Simulation summary

Formula & Symmetry & Case & Theory & Remark & Result \\
\hline
AgCrF$_{2}$Te & P4/mmm & spins up-up-down & SCAN+rVV10 & - & magnetic moment 0.2 μB per atom \\
GaIr$_{2}$W & P4/mmm & - & r2SCAN meta-GGA & - & volume 14 Å³ per atom \\
GaIn$_{3}$P$_{4}$ & Amm2 & - & r2SCAN meta-GGA & - & lattice constant a 4.094 Å; lattice constant b 8.193 Å; lattice constant c 11.60 Å; density 4.594 g/cm³; mean distance to the nearest neighbour 2.461 Å; shortest distance from P to its first shell of neighbours 2.397 Å \\
Hf4Pt3Co & Pm & - & GGA-PBEsol & - & formation energy -0.9 eV per atom \\
PPd$_{5}$ & C2/m & on the lattice of Pd5As & mBEEF & - & theoretical band gap 0.0 eV \\
Mn$_{6}$PdRu & Pm$\bar{3}$ & - & GGA-PBEsol & not the ground state & density of states within about 0.2 eV of the Fermi level 1.425 states/eV per atom; spin polarisation near the Fermi level 5.98 %; largest spin moment on one atom 0.944 μB \\
Cl$_{6}$IrKMg & P312 & on the lattice of RbMgIrCl6 & HSE06 hybrid DFT & - & reflectance at 589 nm 8.418 %; refractive index at 589 nm 1.817; extinction coefficient at 589 nm 0.000; refractive index at 193 nm 2.298; extinction coefficient at 193 nm 1.017 \\
CoInPt$_{6}$ & P4/mmm & -0.5% biaxial strain in the (001) plane & PBEsol+DMFT & not the ground state & largest lasting moment of a d shell in the paramagnet 1.656 μB; largest instantaneous moment of a d shell 1.916 μB; mass enhancement of the quasiparticles 2.318 \\